| formula | space group | theory | net magnetic moment [μB per atom] |
|---|---|---|---|
| K₅Sb₂I | I4/mcm | DFT-r2SCAN | 0.00 |
| intermetallic CaTl₂ | P6₃/mmc | DFT-r2SCAN | 0.00 |
| intermetallic LuMgPd₂ | P4/mmm | DFT-r2SCAN | 0.00 |
| Na₂InGaO₄ (sodium indium gallium oxide) | I-4 | DFT-HSE06 | 0.00 |
| RaIrSb (radium iridium antimonide) | P2₁3 | DFT-PBEsol | 0.00 |
| CrMn₂P₁₂ (chromium manganese phosphide) | C2/c | DFT-r2SCAN | 0.00 |
| Ta₂CrB₆ (tantalum chromium boride) | P6/mmm | DFT-PBEsol | 0.17 |
| gallium sesquioxide (Ga₂O₃) | P-3m1 | DFT-HSE06 | 0.00 |
| Be(OH)F | P2₁2₁2₁ | r2SCAN+rVV10 | 0.00 |
| Pd₄AgInSi (palladium silver indium silicide) | P4/mmm | DFT-PBEsol | 0.00 |
| WMo₂Se₄S₂ | P3m1 | r2SCAN+D4 | 0.00 |
| Li₂Si₃B₂O₁₀ | C2 | DFT-r2SCAN | 0.00 |